Simulation summary

- amorphous InGaZnO_x (In/Ga/Zn molar ratio 5/1/6), O atom (bonded to 3 In and 1 Ga at 1.87 to 2.43 Å), melt-quench model no. 7, without defects: r2SCAN (remark: such values missed their lab check; a learned potential made the glass) quadrupole coupling C_Q of ¹⁷O -3.72 MHz, field-gradient asymmetry η 0.69